Bi2Te3, 2D sheet
functional: WC
hole effective mass mh* harmonically averaged over directions: 1.058 mₑ

K3AgCr2O8 (No. 164), shear strain of +2.25% between the [0001] and [1-100] directions
functional: DFT (PBE)
remark: doubtful: the cell may not be fully relaxed
hole effective mass mh* harmonically averaged over directions: 5.896 mₑ
E(ε) − E(0): 0.198 meV/atom
shear component of the stress tensor: 0.192 GPa

BrF3 (No. 36), +3% strain along [001], no Poisson relaxation
functional: rev-vdW-DF2
hole effective mass mh* harmonically averaged over directions: 1.971 mₑ
E(ε) − E(0): 0.685 meV/atom
σ_uniaxial (tensile > 0): 1.169 GPa

ScInAl2As4 (No. 156), -0.75% isotropic strain within the (0001) plane
functional: DFT (LDA)
hole effective mass mh* harmonically averaged over directions: 0.291 mₑ
E(ε) − E(0): 1.055 meV/atom
average in-plane stress (σxx + σyy)/2 (tensile > 0): -0.877 GPa

ZnSiN2 (R3m)
functional: PBE+D3
hole effective mass mh* harmonically averaged over directions: 0.559 mₑ
VRH shear modulus G: 88.33 GPa
isotropic Young's modulus in the Voigt–Reuss–Hill (VRH) scheme: 225.6 GPa
C11: 310.8 GPa
C12: 107.2 GPa

LaBiAl2O6 (P4/nbm)
functional: DFT (PBE)
hole effective mass mh* harmonically averaged over directions: 1.039 mₑ
energy relative to the ordered I-42m structure: 3.717 meV/atom

RbLiF2 (No. 15)
functional: DFT (PBEsol)
remark: doubtful
hole effective mass mh* harmonically averaged over directions: 6.373 mₑ

SrAl2ZrO6 (No. 123)
functional: revTPSS
hole effective mass mh* harmonically averaged over directions: 0.766 mₑ

TlLiNiF4 (No. 107)
functional: LDA+U
hole effective mass mh* harmonically averaged over directions: 1.293 mₑ
max. atomic spin moment ms: 1.756 μ_B

In2AlGaO6 (No. 44)
functional: DFT (PBE)
remark: doubtful
hole effective mass mh* harmonically averaged over directions: 1.804 mₑ

InLiH2F2 (No. 160)
functional: DFT (PBEsol)
hole effective mass mh* harmonically averaged over directions: 0.800 mₑ

MgCd2Zn5Te8 (No. 156)
functional: DFT (PBEsol)
hole effective mass mh* harmonically averaged over directions: 0.248 mₑ

AgTaO3 (No. 167), +1.5% strain along [0001], no Poisson relaxation
functional: revTPSS
hole effective mass mh* harmonically averaged over directions: 1.619 mₑ
E(ε) − E(0): 1.818 meV/atom
σ_uniaxial (tensile > 0): 3.909 GPa

ZnSiO3 (No. 72)
functional: DFT (r2SCAN)
hole effective mass mh* harmonically averaged over directions: 1.631 mₑ

Mo4S7Se (No. 156), -1% isotropic strain within the (0001) plane
functional: PBE+D3(BJ)
hole effective mass mh* harmonically averaged over directions: 1.063 mₑ
E(ε) − E(0): 3.319 meV/atom
average in-plane stress (σxx + σyy)/2 (tensile > 0): -2.839 GPa

Sc5InN6 (No. 10), uniaxial [010] strain of -1%
functional: DFT (PBE)
hole effective mass mh* harmonically averaged over directions: 0.409 mₑ
E(ε) − E(0): 1.322 meV/atom
σ_uniaxial (tensile > 0): -3.653 GPa